First-principles data

[r²SCAN] orthorhombic PdSiSe (Pca21, #29): Bader volume averaged over Pd sites = 18.7 Å³, Bader volume averaged over Si sites = 12.7 Å³, Bader volume averaged over Se sites = 22.2 Å³
[r²SCAN] D022-scandium trialuminide (I4/mmm, #139): Bader volume averaged over Sc sites = 11.6 Å³, Bader volume averaged over Al sites = 19.6 Å³
[r²SCAN] orthorhombic Sc2ZrZn8 (Immm, #71): Bader volume averaged over Sc sites = 11.4 Å³, Bader volume averaged over Zr sites = 16.9 Å³, Bader volume averaged over Zn sites = 17.4 Å³
[r²SCAN+rVV10] monoclinic PdZr2Te4 (C2/m, #12): Bader volume averaged over Pd sites = 18.5 Å³, Bader volume averaged over Zr sites = 15.2 Å³, Bader volume averaged over Te sites = 33.7 Å³